First-principles data

compound	symmetry	functional	theoretical band gap E_g [eV]
Ti3Pt2NiGe3	P3m1	SOGGA	0.80